tetragonal PrOCl (praseodymium oxychloride) in P4/nmm, No. 129, -1.5% biaxial strain in the (001) plane by PBE -> N(E) within ~0.2 eV of E<sub>F</sub> 3.740 states/eV per atom, spin polarisation near the Fermi level 100 %, highest spin magnetic moment among all atomic sites 1.947 μ_B
Hf<sub>2</sub>TiSe<sub>6</sub>, sheet, +2% uniaxial strain in its plane, at right angles to a shortest lattice vector by PBEsol (remark: doubtful) -> N(E) within ~0.2 eV of E<sub>F</sub> 0.103 states/eV per atom
rhombohedral TaWMoN<sub>3</sub> in R3, No. 146, +4.5% biaxial strain in the (0001) plane by PBEsol (remark: doubtful: the average over energy may be far from the value at the Fermi level itself, and can even change the other way) -> N(E) within ~0.2 eV of E<sub>F</sub> 0.519 states/eV per atom
tetragonal AuGaO<sub>2</sub> in P4mm, No. 99 by rev-vdW-DF2 -> N(E) within ~0.2 eV of E<sub>F</sub> 0.405 states/eV per atom, average Fermi velocity 6.163 10⁵ m/s
tetragonal CoAg in P4mm, No. 99 by SCAN -> N(E) within ~0.2 eV of E<sub>F</sub> 0.624 states/eV per atom, spin polarisation near the Fermi level -54.96 %, highest spin magnetic moment among all atomic sites 2.070 μ_B
Ni3Bi4 in C2/m, +3% biaxial strain in the (001) plane by PBE -> N(E) within ~0.2 eV of E<sub>F</sub> 0.535 states/eV per atom, strain energy 10.64 meV per atom, average of the two in-plane principal stresses (tension taken as positive) 2.535 GPa
rhombohedral Ga<sub>2</sub>B<sub>3</sub>N<sub>4</sub>As in R3m, No. 160, +2.4% biaxial strain in the (0001) plane, other dimensions held by PBE -> N(E) within ~0.2 eV of E<sub>F</sub> 0.122 states/eV per atom
tetragonal CsFe<sub>2</sub>SiAs in I4mm, No. 107, +1.5% biaxial strain in the (001) plane by PBEsol -> N(E) within ~0.2 eV of E<sub>F</sub> 0.975 states/eV per atom, spin polarisation near the Fermi level -72.17 %, highest spin magnetic moment among all atomic sites 1.308 μ_B, strain energy 1.659 meV per atom, average of the two in-plane principal stresses (tension taken as positive) 0.737 GPa
WSe3 in Pm-3m by rSCAN -> N(E) within ~0.2 eV of E<sub>F</sub> 0.669 states/eV per atom, average Fermi velocity 5.955 10⁵ m/s
trigonal Mn<sub>2</sub>PBr in P3m1, No. 156 by revTPSS (remark: doubtful) -> N(E) within ~0.2 eV of E<sub>F</sub> 0.435 states/eV per atom, spin polarisation near the Fermi level -49.11 %
MgAlSi in P4/nmm, on the lattice of NaAlSi by r2SCAN -> N(E) within ~0.2 eV of E<sub>F</sub> 0.361 states/eV per atom
cubic Cs<sub>2</sub>CuF<sub>6</sub> in Fm-3m, No. 225 by PBEsol -> N(E) within ~0.2 eV of E<sub>F</sub> 0.595 states/eV per atom, spin polarisation near the Fermi level 99.94 %, highest spin magnetic moment among all atomic sites 0.464 μ_B
orthorhombic Sr<sub>2</sub>CuO<sub>3</sub> (distrontium cuprate) in Immm, No. 71 by PBEsol+U -> N(E) within ~0.2 eV of E<sub>F</sub> 0.120 states/eV per atom
AuCu3-type LaBi<sub>3</sub> by TPSS -> N(E) within ~0.2 eV of E<sub>F</sub> 0.568 states/eV per atom
RuNbO4 in Cmmm, +2.4% biaxial strain in the (100) plane, other dimensions held by PBE -> N(E) within ~0.2 eV of E<sub>F</sub> 0.648 states/eV per atom, spin polarisation near the Fermi level -6.92 %, highest spin magnetic moment among all atomic sites 0.100 μ_B
monoclinic Se (selenium) in C2/m, No. 12, at 6 GPa by r2SCAN (remark: doubtful: the k-mesh, or the interpolation on it, may be too coarse) -> N(E) within ~0.2 eV of E<sub>F</sub> 0.082 states/eV per atom
rock-salt VN in Fm-3m by r2SCAN -> N(E) within ~0.2 eV of E<sub>F</sub> 0.836 states/eV per atom, average Fermi velocity 4.452 10⁵ m/s
awaruite (Ni<sub>3</sub>Fe), on the lattice of Ni3Al by PBEsol -> N(E) within ~0.2 eV of E<sub>F</sub> 0.767 states/eV per atom, spin polarisation near the Fermi level -59.09 %, shear modulus (VRH average) 98.62 GPa, Young's modulus E in the Hill approximation 253.3 GPa, C11 279.9 GPa, C12 153.3 GPa; vs expt.: unstrained Ni3Fe (Pm-3m): C11 246 GPa (298 K), C12 148 GPa (298 K)
tetragonal NiSe (nickel selenide) in P4<sub>2</sub>/mmc, No. 131, +3% uniaxial strain along [001] by PBEsol (remark: doubtful: the average over energy may be far from the value at the Fermi level itself, and can even change the other way) -> N(E) within ~0.2 eV of E<sub>F</sub> 0.611 states/eV per atom
TiMoN2 in P-6m2, -0.5% biaxial strain in the (0001) plane by PBEsol -> N(E) within ~0.2 eV of E<sub>F</sub> 0.515 states/eV per atom, strain energy 0.680 meV per atom, average of the two in-plane principal stresses (tension taken as positive) -2.064 GPa
tetragonal tungsten disilicide in I4/mmm, No. 139, -1.2% uniaxial strain along [110] by LAK -> N(E) within ~0.2 eV of E<sub>F</sub> 0.065 states/eV per atom
gray antimony (Sb), -1.5% uniaxial strain along [1-100] by PBE (remark: doubtful) -> N(E) within ~0.2 eV of E<sub>F</sub> 0.077 states/eV per atom
cubic Ni<sub>2</sub>ZnGe in Fm-3m, No. 225 by PBEsol -> N(E) within ~0.2 eV of E<sub>F</sub> 0.472 states/eV per atom, average Fermi velocity 6.419 10⁵ m/s
IrPd3Si4 in Pm, at 8 GPa by r2SCAN+rVV10 -> N(E) within ~0.2 eV of E<sub>F</sub> 0.210 states/eV per atom
half-Heusler MgCuSb in F-43m by PBEsol -> N(E) within ~0.2 eV of E<sub>F</sub> 0.144 states/eV per atom
hexagonal TaHfC<sub>2</sub> in P-6m2, No. 187 by LDA -> N(E) within ~0.2 eV of E<sub>F</sub> 0.288 states/eV per atom, average Fermi velocity 6.022 10⁵ m/s
rhombohedral Hf<sub>2</sub>BO in R-3m, No. 166, on the lattice of Hf2CO by WC -> N(E) within ~0.2 eV of E<sub>F</sub> 0.294 states/eV per atom, average Fermi velocity 6.727 10⁵ m/s
β-titanium by WC -> N(E) within ~0.2 eV of E<sub>F</sub> 2.151 states/eV per atom, average Fermi velocity 3.121 10⁵ m/s
tetragonal TiNbN<sub>2</sub> in P4/mmm, No. 123, +1% uniaxial strain along [110], other dimensions held by r2SCAN -> N(E) within ~0.2 eV of E<sub>F</sub> 0.447 states/eV per atom, average Fermi velocity 8.145 10⁵ m/s
tetragonal CaCu<sub>2</sub>Si<sub>2</sub> in I4/mmm, No. 139, at 8 GPa by PBEsol -> N(E) within ~0.2 eV of E<sub>F</sub> 0.293 states/eV per atom
cubic VO<sub>2</sub> (vanadium dioxide) in Fm-3m, No. 225 by r2SCAN -> N(E) within ~0.2 eV of E<sub>F</sub> 0.603 states/eV per atom, average Fermi velocity 1.505 10⁵ m/s, spin polarisation near the Fermi level 100 %, shear modulus (VRH average) 98.42 GPa, Young's modulus E in the Hill approximation 263.6 GPa, highest spin magnetic moment among all atomic sites 0.987 μ_B
Ta3Cr3N4 in P4mm, on the lattice of Ta3W3N4 by PBEsol (remark: doubtful) -> N(E) within ~0.2 eV of E<sub>F</sub> 0.448 states/eV per atom, spin polarisation near the Fermi level 25.75 %, highest spin magnetic moment among all atomic sites 2.065 μ_B